Computed values

β-tin silicon (space group I4_1/amd), (001)-oriented surface, d_slab = 4.6 Å | RPBE | workfunction 4.0 eV [measured: Si (Fd-3m): work function 4.85 eV (single crystal, (001) face, 2x1 reconstructed clean surface)]
hafnium cobalt nickel silicide (Hf6Co3NiSi6) (space group Cm) | SevenNet-l3i5 (machine-learned potential) | v_t (polycrystal) 2.607 km s⁻¹ | elastic-constant Debye temperature T_D 351.1 K